We ran PET-OMat-S (machine-learned potential) on ordered Ge1.5Sn1.5C in Cm, monoclinic and found that its elastic Debye temperature θ_D is 293.8 K.
We ran GGA-PBEsol on ScLuRb2S4 in P-3m1, trigonal and found that its elastic Debye temperature θ_D is 301.7 K.
We ran GGA-PBEsol on K2RbF3 in Immm, orthorhombic and found that its elastic Debye temperature θ_D is 211.9 K.
We ran GGA-PBEsol on BiYNa2Te4 in P2/m, monoclinic and found that its elastic Debye temperature θ_D is 186.5 K.
When Cu4TiMg in Cmmm, orthorhombic is calculated with HSE, the elastic Debye temperature θ_D is 380.1 K.
We ran PBE0 on CsRb2LiF4 in Imm2 and found that its elastic Debye temperature θ_D is 182.4 K.
When Zn3Co6Mo2Cr in Cmmm, orthorhombic is calculated with GGA-PBEsol, the elastic Debye temperature θ_D is 495.3 K.
When TaRbSe2 in P-6m2, hexagonal is calculated with GGA-PBEsol, the elastic Debye temperature θ_D is 261.2 K.
We ran GGA-PBEsol on Al3PtZr2 in Cmmm, orthorhombic and found that its elastic Debye temperature θ_D is 388.9 K.
When In2ZnSc in P4/mmm, tetragonal is calculated with GGA-PBEsol, the elastic Debye temperature θ_D is 315.2 K.
We ran GAM on ordered Cs0.5K0.5SbS0.5Se1.5 in P1, triclinic and found that its elastic Debye temperature θ_D is 109.8 K.
When Ru7Cu in Cmm2 is calculated with GGA-PBEsol, the elastic Debye temperature θ_D is 501.3 K.
We ran GGA-PBEsol on Rb4IrO4 in C2/m and found that its elastic Debye temperature θ_D is 201.9 K.
When Al2CuAgTe4 in I-42m, tetragonal is calculated with HISS, the elastic Debye temperature θ_D is 224.6 K.
When LuPtSi in Pnma is calculated with GGA-PBEsol, the elastic Debye temperature θ_D is 304.2 K.
When ordered Mg0.5Zn0.25Cd0.25S in I-4, tetragonal is calculated with PET-MAD-S 1.6 (machine-learned potential), the elastic Debye temperature θ_D is 310.3 K.
When BiIn2AgI6 in R3, rhombohedral is calculated with AM05, the elastic Debye temperature θ_D is 73.45 K.
We ran GGA-PBEsol on ZnPdYLa in F-43m, cubic and found that its elastic Debye temperature θ_D is 197.4 K.
We ran MACE-MPA-0 (machine-learned potential) on TlAgTe in P-6m2, hexagonal and found that its elastic Debye temperature θ_D is 113.5 K.
When Cu2MgAu in P4/mmm, tetragonal is calculated with HISS, the elastic Debye temperature θ_D is 278.5 K.
We ran GGA-PBEsol on Y2CuPd in Fm-3m and found that its elastic Debye temperature θ_D is 269.0 K.
When NaKCs2OI2 in Immm, orthorhombic is calculated with GGA-PBEsol, the elastic Debye temperature θ_D is 108.4 K.
We ran GGA-PBEsol on LiNbTe2 in P63/mmc and found that its elastic Debye temperature θ_D is 273.6 K.
We ran GGA-PBEsol on ordered Mg1.75Zn0.25Ge in P-43m, cubic and found that its elastic Debye temperature θ_D is 396.3 K.
We ran GGA-PBEsol on Cd2BaF6 in Immm, orthorhombic and found that its elastic Debye temperature θ_D is 234.9 K.
When Ag2Mo in R-3m, rhombohedral is calculated with GGA-PBEsol, the elastic Debye temperature θ_D is 238.6 K.
We ran DFT-LDA on KRb2At3 in P-3m1, trigonal and found that its elastic Debye temperature θ_D is 103.8 K.
When CdNaI3 in C2/m, monoclinic is calculated with r2SCAN+D3(BJ), the elastic Debye temperature θ_D is 111.4 K.
When ordered RbMg0.5Cd0.5As in P-4m2, tetragonal is calculated with GGA-PBEsol, the elastic Debye temperature θ_D is 208.9 K.
When Zn3STe2 in Imm2, orthorhombic is calculated with BEEF-vdW, the elastic Debye temperature θ_D is 241.7 K.
We ran rigid-ion Morse (force field) on ordered Sr0.5Ca0.5O in I41/amd, tetragonal and found that its elastic Debye temperature θ_D is 458.1 K.
We ran BEEF-vdW on PtRh2Sc in P4/mmm, tetragonal and found that its elastic Debye temperature θ_D is 374.0 K.